DFT results

An O atom (bonded to 2 Ga and 1 Zn; 3.04 Å from the defect) at an O vacancy (charge 0; the missing O was bonded to 2 In and 1 Ga; nearest metals In at 1.5 Å, Ga at 1.9 Å, Zn at 3.0 Å, In at 3.1 Å and Ga at 3.4 Å) in low-density a-InGaZnO4 model with ρ = 4.75 g·cm⁻³ was studied in HSE06 on r2SCAN geometries (remark: such values missed their lab check; a learned potential made the glass; includes a lasting rearrangement of the glass; the sign means little, as η is near 1), where its C_Q(¹⁷O) equals 5.61 MHz.